DFT results

orthorhombic strontium scandium oxide SrSc2O4 (Pnma, No. 62)
functional: r2SCAN
modulus of elasticity in shear: 90 GPa
E: 227 GPa

tetragonal zinc titanium oxide Zn2TiO4 (P4_122, No. 91)
functional: r2SCAN
modulus of elasticity in shear: 66 GPa
E: 175 GPa

FeNb2O3 (P4/mmm)
functional: PBEsol
modulus of elasticity in shear: 127 GPa
E: 322 GPa

rhombohedral lithium aluminum carbide LiAlC (R-3m, No. 166)
functional: r2SCAN
modulus of elasticity in shear: 108 GPa
E: 245 GPa

monoclinic hafnium carbide Hf6C5 (C2/m, No. 12)
functional: r2SCAN
modulus of elasticity in shear: 166 GPa
E: 394 GPa

orthorhombic Co2Te3O12 (Cmm2, No. 35)
functional: r2SCAN
modulus of elasticity in shear: 72 GPa
E: 187 GPa

orthorhombic BeK2SiS4 (Fddd, No. 70)
functional: r2SCAN
modulus of elasticity in shear: 11 GPa
E: 29 GPa

monoclinic W3Te2S4 (C2/c, No. 15)
functional: r2SCAN+rVV10
modulus of elasticity in shear: 33 GPa
E: 80 GPa